DFT results

- monoclinic NiHf2Si2 in C2/m, No. 12: r²SCAN+DMFT at 600 K with a fixed double counting, paramagnetic charge gap of the paramagnetic DMFT solution 0.0 eV, m*/m_band (DMFT) 1.04, largest instantaneous local magnetic moment along one axis from DMFT 0.96 μ_B, maximum persistent local moment μ_loc (one Cartesian component, paramagnetic DMFT) 0.04 μ_B
- orthorhombic Ni2Hf3Si3 in Cmcm, No. 63: PBEsol+DMFT at 600 K with a fixed double counting, paramagnetic charge gap of the paramagnetic DMFT solution 0.0 eV, m*/m_band (DMFT) 1.07, Sommerfeld coefficient γ per formula unit from DMFT 8.2 mJ/(mol K²), largest instantaneous local magnetic moment along one axis from DMFT 1.00 μ_B, maximum persistent local moment μ_loc (one Cartesian component, paramagnetic DMFT) 0.03 μ_B
- orthorhombic GaV3N in Cmcm, No. 63: r²SCAN+DMFT at 600 K with a fixed double counting, paramagnetic charge gap of the paramagnetic DMFT solution 0.0 eV, m*/m_band (DMFT) 1.30, Sommerfeld coefficient γ per formula unit from DMFT 11.4 mJ/(mol K²), largest instantaneous local magnetic moment along one axis from DMFT 1.83 μ_B, maximum persistent local moment μ_loc (one Cartesian component, paramagnetic DMFT) 0.21 μ_B
- cubic Co8N in Fm-3m, No. 225, double counting: fixed, bands: pbesol, kelvin: 600: PBEsol+DMFT at 600 K with a fixed double counting, paramagnetic charge gap of the paramagnetic DMFT solution 0.0 eV, m*/m_band (DMFT) 2.20, Sommerfeld coefficient γ per formula unit from DMFT 138.6 mJ/(mol K²), maximum persistent local moment μ_loc (one Cartesian component, paramagnetic DMFT) 1.20 μ_B, largest instantaneous local magnetic moment along one axis from DMFT 1.75 μ_B
- orthorhombic Fe4ZrSi2 in Pnnm, No. 58: r²SCAN+DMFT at 600 K with a fixed double counting, paramagnetic charge gap of the paramagnetic DMFT solution 0.0 eV, largest instantaneous local magnetic moment along one axis from DMFT 2.01 μ_B, maximum persistent local moment μ_loc (one Cartesian component, paramagnetic DMFT) 1.08 μ_B
- orthorhombic AlNbHf2 in Cmcm, No. 63: r²SCAN+DMFT at 600 K with a fixed double counting, paramagnetic charge gap of the paramagnetic DMFT solution 0.0 eV, m*/m_band (DMFT) 1.05, Sommerfeld coefficient γ per formula unit from DMFT 6.3 mJ/(mol K²), largest instantaneous local magnetic moment along one axis from DMFT 1.71 μ_B, maximum persistent local moment μ_loc (one Cartesian component, paramagnetic DMFT) 0.13 μ_B
- orthorhombic Mn5B6 in Cmmm, No. 65: r²SCAN+DMFT at 600 K with a fixed double counting, paramagnetic charge gap of the paramagnetic DMFT solution 0.0 eV, maximum persistent local moment μ_loc (one Cartesian component, paramagnetic DMFT) 1.33 μ_B
- hexagonal Ni12Y2Ge7 in P-6, No. 174: PBEsol+DMFT at 600 K with a fixed double counting, paramagnetic charge gap of the paramagnetic DMFT solution 0.0 eV, m*/m_band (DMFT) 1.27, Sommerfeld coefficient γ per formula unit from DMFT 27.3 mJ/(mol K²), largest instantaneous local magnetic moment along one axis from DMFT 1.00 μ_B, maximum persistent local moment μ_loc (one Cartesian component, paramagnetic DMFT) 0.06 μ_B